DFT results

MoW$_{2}$N$_{3}$ (Cm, no. 8), substitutional vanadium impurity at the Mo site, substituted fraction x = 1/6 by rVV10 -> mean density of states in a window of roughly ±0.4 eV centred on E$_{F}$ 0.532 states/eV per atom
VCl$_{3}$ (R$\bar{3}$, no. 148), two-dimensional structure, layer count 2 by DFT (LDA) -> mean density of states in a window of roughly ±0.2 eV centred on E$_{F}$ 0.998 states/eV per atom, near-E$_{F}$ spin polarization 100 %, max. atomic spin moment m$_{s}$ 1.779 μB
NbTaLiNaS$_{6}$ (R3, no. 146) by DFT (LDA) -> hole effective mass (harmonic mean over directions) 1.027 mₑ
InSb, film, in (110) orientation,, t ≈ 9 Å, outermost Sb atoms replaced with As by HSE06@PBE -> VBM depth below vacuum 5.01 eV
Pb$_{2}$KCs$_{3}$O$_{6}$ (Pm, no. 6) by DFT (LDA) -> CBM effective mass 0.43 mₑ
AuCuSn2 (P-3m1) by WC -> enthalpy of formation -0.07 eV atom⁻¹
TiHf$_{2}$CN$_{2}$ (P$\bar{3}$m1, no. 164) by DFT (PBE) -> mean density of states in a window of roughly ±0.2 eV centred on E$_{F}$ 0.345 states/eV per atom, VRH shear modulus G 174.6 GPa, E$_{Hill}$ 426.0 GPa, C11 483.1 GPa, C12 133.8 GPa, C13 144.8 GPa
HfO2 (P42/nmc), (100) surface, 9.0 Å film by DFT (PBE) -> z$_{max}$ − z$_{min}$ of the slab's atomic positions 7.367 angstrom
GaInBP$_{3}$ (P3m1, no. 156) by DFT (PBEsol) (remark: doubtful: the gap is so narrow that the bands may be inverted) -> CBM effective mass 0.14 mₑ
Li$_{2}$ClBr (P3m1, no. 156), neutral vacant Li site (next to 1 Br and 3 Cl), 36-atom supercell, referenced to the pure elements by DFT (PBEsol) -> E$_{form}$ 4.77 eV
CuBi (P6$_{3}$/mmc, no. 194) by WC -> atomic volume 21.3 Å³/atom
La5Sb3 (P63/mcm), neutral La vacancy (8-fold site), 32-atom cell by DFT (PBE) -> mean density of states in a window of roughly ±0.4 eV centred on E$_{F}$ 1.062 states/eV per atom
Sr2TiSnO6 (I4/m), (100) surface, 8.4 Å film by DFT (PBEsol) -> E$_{surf}$ 1.16 J/m^2
(110) rutile-type SiO$_{2}$ surface, film thickness 11.9 Å by DFT (PBEsol) -> E$_{vac}$ − E$_{CBM}$ 4.11 eV [experimental value: SiO2 (amorphous): electron affinity = 0.9 eV (298 K)]
Zr$_{3}$HfCN$_{3}$ (R3m, no. 160), substitutional S impurity at the N site (site 2 of 3), substituted fraction x = 1/12 by DFT (PBEsol) -> substitution energy 2.00 eV
(11$\bar{2}$0) PbFCl surface (P6$_{3}$/mmc, no. 194), film thickness 4.3 Å by DFT (PBE) -> E$_{vac}$ − E$_{CBM}$ 3.18 eV
Ti$_{2}$Zr$_{3}$Si$_{3}$ (P6$_{3}$/mcm, no. 193), substitutional Hf impurity at the Ti site, x_Hf = 12.5% by DFT (r2SCAN) -> mean density of states in a window of roughly ±0.4 eV centred on E$_{F}$ 0.534 states/eV per atom
NbReS4, Ta substituting for Nb in a sheet, 16.7% Ta by DFT (PBE) -> E$_{vac}$ − E$_{CBM}$ 4.33 eV
(11$\bar{2}$0) ZnBeO$_{2}$ surface (P3m1, no. 156), film thickness 8.9 Å by DFT (PBE) -> avg. NN distance r$_{NN}$ 1.693 angstrom, z$_{max}$ − z$_{min}$ of the slab's atomic positions 7.831 angstrom, separation of the closest pair of atoms 1.549 angstrom
SnSi$_{2}$CGe$_{2}$ (P1, no. 1), substitutional Bi impurity at the Sn site (next to 2 C and 2 Ge), substituted fraction x = 1/6 by RPBE -> mean density of states in a window of roughly ±0.4 eV centred on E$_{F}$ 0.144 states/eV per atom
MoTiN$_{2}$ (P$\bar{6}$m2, no. 187), substitutional O impurity at the N site, substituted fraction x = 1/18 by DFT (LDA) -> substitution energy -1.16 eV
TaAsBr (R3m, no. 160), two-dimensional structure, layer count 2 by PBE+D3(BJ) -> mean density of states in a window of roughly ±0.2 eV centred on E$_{F}$ 0.999 states/eV per atom
MgCdGe2As4 (I-4) by hybrid DFT (HSE06) (remark: doubtful: it includes the strain energy of another functional's geometry) -> alloy formation enthalpy from the I$\bar{4}$2d parent compounds CdGeAs$_{2}$ and MgGeAs$_{2}$ -2.171 meV/atom
Hf$_{3}$Ge$_{3}$N$_{8}$ (R3, no. 146) by DFT (PBE) (remark: doubtful) -> enthalpy of formation -0.66 eV atom⁻¹
YTi2S4I (P4/mmm), (101) surface, 8.3 Å film by DFT (PBEsol) -> work function Φ 4.85 eV
ThYP$_{4}$ (Pmn2$_{1}$, no. 31) by DFT (r2SCAN) -> enthalpy of formation -1.12 eV atom⁻¹
orthorhombic MgSiN$_{2}$, substitutional Cu impurity at the Mg site, substituted fraction x = 1/8 by DFT (PBEsol) -> lattice parameter along the a axis 5.251 angstrom, lattice constant b 6.466 angstrom, c 4.988 angstrom, average bond length at the dopant site (4 nearest neighbors) 2.067 angstrom, per-atom volume change ΔV/V$_{0}$ -0.662 %
SnTaSe$_{4}$ (P2/m, no. 10), two-dimensional structure, thickness 1 layer by PBE+D3(BJ) -> work function Φ 5.26 eV
(11$\bar{2}$0) Ga$_{2}$NP surface (P3m1, no. 156), film thickness 3.6 Å by DFT (PBE) -> VBM depth below vacuum 5.44 eV
PtPdSTe (R3m, no. 160), two-dimensional structure, layer count 4 by optB88-vdW (remark: doubtful) -> work function Φ 5.63 eV
CaLiN (Pnma, no. 62), neutral Ca-on-Li antisite defect, 24-atom supercell, referenced to the pure elements by PET-OMat-S (machine-learned potential) -> E$_{form}$ 1.41 eV
MoP (P-6m2), (11-20) surface, 11.2 Å film by DFT (PBE) (remark: doubtful: it includes the strain energy of another functional's geometry) -> E$_{surf}$ 2.46 J/m^2